Calculated properties

A Ga atom (bonded to 4 O at 1.82 to 1.89 Å) in amorphous phase of InGaZnO4 (270 K/ps quench) (defect-free, quenched sample 5) was studied in r²SCAN with semicore states (remark: such values missed their lab check; a learned potential made the glass), where its quadrupole coupling C_Q of ⁷¹Ga equals -17.1 MHz.
Within GGA-PBEsol, the band of the O-H stretch of OH bonded to Hf (3 modes per cell) on (-111) facet of monoclinic HfO2 hydroxylated to 2.3 terminal and 2.3 bridging OH sites per nm² (1.3 nm² cell) (remark: such values missed their lab check in r2SCAN+rVV10) is found to have a harmonic wavenumber (intensity-weighted mean) of 3703 cm-1.
the H-transfer step from adsorbed Ru(C2H5)Cl(CO)3 to the Ru(0001) surface, Ru(C2H5)Cl(CO)3* → Ru(C2H4)Cl(CO)3* + H* was studied in harmonic transition-state theory on optB88-vdW//rev-vdW-DF2 (remark: the same calculation in rev-vdW-DF2 missed its lab check on barriers; a ligand is bound by another atom than usual; further bonds break past the saddle), where its log10 of the forward rate constant in s⁻¹ (200 °C) equals 1.7, its log10 of the forward rate constant in s⁻¹ (300 °C) equals 3.6, its log10 of the forward rate constant in s⁻¹ (400 °C) equals 5.0 and its log10 of the backward rate constant in s⁻¹ (300 °C, per site at unit coverages) equals -0.9.
Within HSE06-D3(BJ)//r²SCAN+rVV10, the reaction O-H* + Ta(NMe2)5 → O-Ta(NMe2)4* + HNMe2 (Ta(NMe2)5 = pentakis(dimethylamido)tantalum) at a full inhibitor layer of (dimethylamino)trimethylsilane (bound by SiMe3(NMe2) + H* → SiC3H9* + C2H7N; 2.8 per nm²) on a-SiO2 (4.1 OH/nm²) (1.45 nm² cell) (remark: not checked against measurements; one patch of a glass that a learned potential made; the slab has a lower form) is found to have a reaction energy (from the separated reactants to the adsorbed products) of 2.56 eV and a reaction energy (from the separated reactants to the separated products) of 1.52 eV.